Q: What does rev-vdW-DF2 give for Mo(CH3)Cl4 adsorbed on Mo(111) (remark: some starts fell apart, so it may be short-lived)?
A: The shortest Mo-Mo bond length at the adsorbate/surface interface is 2.77 Å, the nearest surface Mo distance from adsorbate Cl is 2.37 Å, the molybdenum–carbon bond length in the adsorbate is 2.25 Å, the carbon–hydrogen bond length in the adsorbate is 1.10 Å and the largest Mo-Cl bond length inside the adsorbate is 2.57 Å.